Simulation summary

MS1 run on ZnCdS₂ (R3m, #160) finished: cell volume per atom = 23 Å³ per atom
SevenNet-l3i5+D3(BJ) (machine-learned potential) run on LiSb₃O₄Cl₂ (Amm2, #38) finished: ΔH_f = -1.5 eV per atom
HSE run on Pt₂Sn₂S₇Te (Cm, #8) finished: calculated E_g (direct) = 1.545 eV
r²SCAN+rVV10+SOC run on PtTiHfS₆ (P3m1, #156) finished: harmonic average of the effective mass of holes over crystal directions = 1.011 m0
r²SCAN run on Zr2TaRu6Sn3 (Cmmm) finished: ρ = 11.04 g/cm^3, average nearest-neighbor distance = 2.742 angstrom, a-axis length = 4.606 angstrom, b = 13.92 angstrom, cell parameter along the c axis = 6.226 angstrom, mean radius of the first coordination shell around the tin site = 2.933 angstrom
GGA-PBEsol run on Mg2Zn4S3Te3 (P3m1) (remark: doubtful) finished: c-axis component of the lattice thermal conductivity tensor at 300 K = 2.585 W/mK
PET-OMAD-S (machine-learned potential) run on In3Ga2AsSb4 (R3m), -2.25% uniaxial strain along [0001], other dimensions held finished: minimum optical phonon frequency ω_min at the Γ point (imaginary modes negative) = 24.58 cm⁻¹
PET-OMat-S (machine-learned potential) run on InGaB2N4 (I-42m), -0.8% biaxial strain in the (110) plane finished: strain energy = 1.943 meV per atom, ⟨σ_∥⟩ (tension positive) = -4.162 GPa
r²SCAN run on K2InBr5 (C2) finished: calculated electronic band gap = 3.2 eV
r²SCAN+rVV10 run on Zn₂Cd₃SeSTe₃ (Cm, #8) finished: m_e* = 0.11 m0
r²SCAN+rVV10 run on Ni₂PtSi₄ (R3̄m, #166), at 3 GPa finished: cell volume per atom = 13 Å³ per atom
PET-OMAD-S (machine-learned potential) run on SrAsH (P2₁/m, #11), under biaxial strain of -0.8% in the (010) plane (remark: without LO-TO splitting) finished: highest optical phonon frequency at Γ = 1877 cm⁻¹